## cobalt (#194), (0001) cleavage through a layer of substitutional Fe on Co sites, Fe at the cleaved surface after relaxation, Fe areal density 4.78 nm⁻², i.e. 1 per 4 in-plane primitive cells, uncharged cell, interlayer spacing 1.98 Å at the cut
PBEsol results
work function (of the face with Fe): 5.15 eV

## titanium trialuminide(1 0 3) surface (#139), outer planes as cut: Al/Al/Al/Ti at depths of 0.0/0.6/1.1/1.7 Å, axes: 3.8 × 3.8 × 8.6 Å
optB88-vdW//rev-vdW-DF2 results
remark: not checked against measurements
work function: 4.04 eV

## Mo(110) surface alloy with 25 at.% Pt in the outermost layer
r2SCAN+rVV10 results
remark: the added element's arrangement is assumed
work function: 4.71 eV

## CuAl2 (I4/mcm), (310) surface, outer planes as cut: Al/Al/Cu2/Al at depths of 0.0/0.1/0.4/0.6 Å, axes: 6.0 × 6.0 × 4.9 Å
rev-vdW-DF2 results
remark: not checked against measurements
work function: 4.58 eV